First-principles data

compound & symmetry & system & theory & remark & result \\
\hline
trigonal Mg1 O2 Sr1 & P3$_1$21 & - & rigid-ion Morse (force field) & - & min. optical phonon freq. at Γ (imag. as negative) 32.47 cm-1 \\
orthorhombic ordered In$_{0.6}$Al$_{0.4}$P$_{0.6}$As$_{0.4}$ & Imm2 & -2% biaxial strain in the (001) plane & PET-MAD-S 1.6 (machine-learned potential) & - & min. optical phonon freq. at Γ (imag. as negative) 46.68 cm-1 \\
monoclinic C3 Cd2 N6 Zn1 & C2/m & +1% biaxial strain in the (010) plane & PBEsol & - & min. optical phonon freq. at Γ (imag. as negative) 84.65 cm-1; mean clamped-ion dielectric constant 4.760; directionally averaged long-wavelength refractive index 2.182 \\
tetragonal vanadium(V) fluoride & P4/n & at 3 GPa & SevenNet-l3i5+D3(BJ) (machine-learned potential) & doubtful: it relaxed to a cell whose proportions differ from the given one's by over 8% & min. optical phonon freq. at Γ (imag. as negative) 104.4 cm-1 \\
orthorhombic Ba1 Hg1 P2 Sr1 & Cmc2$_1$ & - & PBE0 & - & min. optical phonon freq. at Γ (imag. as negative) 50.26 cm-1 \\
trigonal Ag1 F6 Pb1 Rb1 & P312 & - & HSE06 & - & min. optical phonon freq. at Γ (imag. as negative) 33.77 cm-1 \\
trigonal Cd1 Hg2 Se1 Te2 & P3m1 & - & LDA & - & min. optical phonon freq. at Γ (imag. as negative) 21.29 cm-1 \\
trigonal Hf1 Se1 Te1 & P3m1 & +3% biaxial strain in the (0001) plane, other dimensions held & rVV10 & - & min. optical phonon freq. at Γ (imag. as negative) 72.73 cm-1 \\